Computed values

When CO on the (0001) surface of θ-TaN with a full NH layer in the positions of the next N (intact molecule, surface coverage 1.12 nm^-2) is calculated with RPBE (remark: an idealized termination; a bond of the surface opens), the shortest C-N bond length between adsorbate and surface is 1.23 Å.